Crystal, Space group, Case, Functional, ¹¹⁵In nuclear quadrupole coupling constant [MHz], net unpaired spin inside the atomic Voronoi polyhedron [electrons]
bixbyite indium sesquioxide, Ia-3, "N at an interstitial site, charge +2, spin 1/2, about C1 symmetry, nucleus: In with 5 O at 2.09 to 2.23 Å and 1 N at 2.29 Å, 2.29 Å from the atom with the most spin", DD-PBE0 on HSE06 geometries, 129, 0.005